First-principles data

optPBE-vdW gives the Zn(i)⁰ defect in Zr4Zn2In5 in P2/m (33-site supercell, all Δμ = 0 relative to the elemental phases) (remark: doubtful: it includes the strain energy of another functional's geometry) a formation energy of 1.13 eV.
DFT-LDA predicts that the V(Ga)⁰ defect (site 3 of 5) in InGa5AlP7 in Imm2 (28-site supercell, all Δμ = 0 relative to the elemental phases) (remark: doubtful: it includes the strain energy of another functional's geometry) has a formation energy of 4.37 eV.
r2SCAN meta-GGA gives the Ga(i)⁰ defect in InGa2PAs2 in P3m1 (36-site supercell, all Δμ = 0 relative to the elemental phases) (remark: doubtful) a formation energy of 2.66 eV.
PET-OMat-S (machine-learned potential) predicts that the Cu(Sn)⁰ defect (site 2 of 3) in Ni2Au3CuSn6 in P-3m1 (36-site supercell, all Δμ = 0 relative to the elemental phases) has a formation energy of 1.03 eV.
r²SCAN+rVV10 predicts that the V(Sr)⁰ defect in SrInP in P3m1 (27-site supercell, all Δμ = 0 relative to the elemental phases) (remark: doubtful) has a formation energy of 3.60 eV.
r²SCAN+D3(BJ) gives the V(O)⁰ defect in BaP2O4H4 in Ccce (44-site supercell, all Δμ = 0 relative to the elemental phases) a formation energy of 4.49 eV.
r2SCAN meta-GGA gives a neutral Zn-on-Ag antisite in AgZn4 in C2/m (30-atom cell, Zn-rich) a formation energy of 0.34 eV.
AM05 predicts that a neutral Y-on-Ir antisite in SrYIr4 in F-43m (24-atom cell, from the pure elements) (remark: doubtful: it includes the strain energy of another functional's geometry) has a formation energy of 0.83 eV.